Simulation summary

Calculations on iron monosilicide (FeSi) [Pm-3m] (-0.5% axial strain in the [001] direction) with N12 yield a density of electronic states g(E) within roughly 0.2 eV on either side of the Fermi level of 0.389 states/eV per atom, an energy difference ΔE with respect to the unstrained lattice of 0.395 meV/atom and a uniaxial tensile stress (negative in compression) of -2.007 GPa.
Calculations on In<sub>4</sub>Ni<sub>2</sub>Pt [R-3m] (+1.5% axial strain in the [0001] direction) with mBEEF yield a density of electronic states g(E) within roughly 0.2 eV on either side of the Fermi level of 0.518 states/eV per atom.
With PBEsol, we obtain for ordered Ta<sub>0.1</sub>Nb<sub>0.9</sub> [P4/mmm] ((001) in-plane biaxial strain of +2%) (remark: doubtful: the k-mesh, or the interpolation on it, may be too coarse) a density of electronic states g(E) within roughly 0.2 eV on either side of the Fermi level of 1.553 states/eV per atom.
Calculations on RuLaSr<sub>2</sub>O<sub>6</sub> [P4/mmm] with MVS (remark: doubtful) yield a density of electronic states g(E) within roughly 0.2 eV on either side of the Fermi level of 0.235 states/eV per atom and a near-E<sub>F</sub> spin polarization of -14.02 %.